First-principles data

Calculations on NiBe₃ in Fm-3m, #225 with r²SCAN yield an incompressibility of 161 GPa.
With r²SCAN, we obtain for WNiB₂ in Pmma, #51 an incompressibility of 312 GPa.
With r²SCAN, we obtain for Al₆Ge₄O₁₅ in R3, #146 a mass density of 4.18 g/cm³, an energy above the lowest-energy combination of other phases of 32 meV atom⁻¹ and a cohesive energy (E_coh) of 5.81 eV atom⁻¹.
With r²SCAN, we obtain for Pb₄Sn₂TaAsO₁₃ in P2₁, #4 a total magnetic moment per atom of 0.00 μ_B/atom.
With G0W0 from r²SCAN, we obtain for Sr₂TiTaO₆ in Fm-3m, #225 a G0W0 band narrowing at the Fermi level (r2SCAN starting point) of 5 %, a G0W0 occupied bandwidth (r2SCAN starting point) of 0.59 eV and a G0W0 quasiparticle weight at the Fermi level (r2SCAN starting point) of 0.57.
Calculations on delafossite copper aluminum oxide in R-3m, #166 (temperature: 300, mass of: Cu, mass: 10.8) with Boltzmann equation in r²SCAN, with Cu's mass set to 10.8 yield a κ_l,avg (300 K, BTE, r2SCAN, mass of one element modified) of 62.45 W/(m·K), a lattice thermal conductivity along the most conductive direction at 300 K (BTE, r2SCAN, atomic mass of one element changed) of 71.80 W/(m·K), a lowest directional κ_L at 300 K (r2SCAN, phonon BTE, mass of one element altered) of 57.77 W/(m·K), a r2SCAN-BTE phonon thermal conductivity anisotropy factor (highest/lowest direction) at 300 K after changing the atomic mass of one element of 1.24, an isotopically pure average lattice thermal conductivity at 300 K (r2SCAN, BTE, one element's mass changed) of 63.04 W/(m·K) and a mean relative phonon linewidth at 300 K (BTE, r2SCAN, one element's mass changed) of 0.74 %.
Calculations on K2TiCl6 in P21/c (no spin) with r²SCAN+U+rVV10 yield a heat of formation of -2.04 eV atom⁻¹. Measurements on K2TiCl6 (Fm-3m) find a formation enthalpy of -1747 kJ/mol.
With Meep, on r²SCAN+rVV10 with the gap of HSE06, we obtain for KInTe₂ in I4/mcm, #140 a wire-grid polarisation extinction ratio for 248 nm light of 44.9 dB and a wire grid polarizer transmission (248 nm) of 39 %.